Simulation summary

* H/Si(110) at a coverage of one H on every top-layer Si atom, etch step (*Si)(*SiH)2SiH + H2O(g) → (*Si)(*SiH)2Si(OH) + H2(g) (H2O replacing H), lateral cell size: 1.25 nm²: HSE06-D3(BJ)//r2SCAN+rVV10 with a ωB97M-V cluster correction (remark: r2SCAN+rVV10 missed its lab check on barriers) E_act (adsorbed reactants → TS) 1.68 eV, ΔE_TS vs. isolated reactants 1.56 eV, activation energy of the reverse reaction starting from the adsorbed products 2.17 eV, overall activation barrier including desorption (largest uphill energy difference from any state to a later one) 1.68 eV